[DFT (LDA)] HfSnSe₄ [P2₁/m], atomically thin sheet, 2-layer: ionization energy = 6.0 eV
[hybrid DFT (HSE06)] YHSe₂, atomically thin sheet: ionization energy = 6.6 eV
[DFT (r2SCAN)] cubic double perovskite Cs₂KInCl₆, (110) slab, t_film = 7.7 Å: ionization energy = 6.8 eV
[DFT (r2SCAN)] CuCd₂InSe₄ [Cm], (010) slab, t_film = 4.2 Å: ionization energy = 5.3 eV
[rev-vdW-DF2] TlAsS2 [P-1], sheet, 2 layers: ionization energy = 5.0 eV
[HSEsol] ordered Mg₀.₂Zn₀.₈S₀.₈Se₀.₂ [Imm2], (100) slab, t_film = 3.9 Å: ionization energy = 6.6 eV
[rVV10] Bi₅SbSe₂Te₇ [Cm], atomically thin sheet, number of layers: 1: ionization energy = 5.4 eV
[DFT (PBEsol)] ScBiSb₂Se₆, neutral vacancy on the selenium sublattice (V_{Se}) (site 6 of 6) in a sheet, 20-atom supercell (remark: doubtful): ionization energy = 4.8 eV